Computed values

[HSE06 ΔSCF on r2SCAN+rVV10 geometries] α-cristobalite SiO₂(101) surface with 2.4 OSi(CH3)3 and 2.4 OH groups per nm², C atom (in CH2O; bonded to 2 H and O, and to C of the surface) of reacted HCHO (turned into C2H5O (with CH3 from the slab, on Si)), coverage 0.61 per nm² (remark: not checked against measurements; one of several forms of this termination; other products may be lower): core-level C 1s binding-energy shift (relative to C bonded to 2 H and O in gaseous HCHO) = -3.18 eV
[one-shot HSE06 on r2SCAN+rVV10 orbitals and geometries] polar o-phase (Pca21) HfO₂ (100) film with 6 layers of metal ions and vacuum on both sides, polar axis c, with 1 H2O taken up on each face per 25 Å² cell (remark: the same calculation in r2SCAN+rVV10 missed its lab check; the bare film is only metastable): energy change from the bare film (per H2O taken up, negative if favorable) = -1.748 eV
[PBEsol on rescaled r2SCAN geometries] NbP in I41md, free-standing 0.67 nm thick (100) film, 4 atomic layers, with 2.6 H atoms/nm² adsorbed in an ordered layer on the top face (remark: this method missed its lab check on elements' work functions): work function (mean of the top and bottom faces) = 4.62 eV
[BEEF-vdW on rev-vdW-DF2 geometries] bare tetragonal SrTiO3(001), TiO2-ended, ordered monolayer of the phosphonic acid C10H6F17O3P (R-PO(OH)2 → RPO3H* + H*, R = 1H,1H,2H,2H-perfluorodecyl, H* on a surface anion), 1.65 molecules per nm², 1 per cell (remark: not checked against measurements): reaction energy per molecule (from the uncoated surface and the gas, negative if favourable) = -3.42 eV
[r2SCAN+rVV10] amorphous Si3N4 with 4.3 F and 4.3 NH per nm², band of the Si-N stretch of NH bonded to two Si (mixed with the Si-F stretch of F bonded to Si; one mode per cell), 1.2 nm² cell (remark: not checked against measurements; one small patch, and a learned potential made the glass): infrared intensity (per cell, field normal to the surface) = 22 km/mol
[ωB97M-V/C-PCM//B3LYP-D4] aqueous Si(OSiH₃)(OH)₂-OSiH₃ + F⁻ reaction (Si–O cleavage, SiO₂ cluster model), 4 further explicit waters, etchant at 1 mol/L, associative path (remark: this method missed its lab check): Gibbs energy of the reactant complex relative to the separated reactants (25 °C) = 6.9 kJ/mol, Gibbs energy of the first transition state relative to the separated reactants (Si-F forms, 25 °C) = 36.6 kJ/mol, Gibbs energy of the intermediate relative to the separated reactants (adduct, 25 °C) = 20.3 kJ/mol, Gibbs energy of the second transition state relative to the separated reactants (Si-O breaks, 25 °C) = 55.1 kJ/mol, Gibbs energy of the product complex relative to the separated reactants (25 °C) = 25.2 kJ/mol
[DD-PBE0 on r2SCAN geometries] Mn_i in amorphous HfSiO₄, mean over cells' lowest sites (remark: not checked against measurements; a learned potential made the glass; charge or spin leaves the guest in some cells; this method may prefer other sites): transition level above valence band (+4/+3) = 0.59 eV
[optB86b-vdW on r2SCAN geometries] tetragonal tungsten disilicide (WSi₂) in No. 139, tungsten-site cadmium (CdW) (remark: not checked against measurements; may not be converged with the cell's size): solution energy (against bulk Cd and bulk W) = 4.56 eV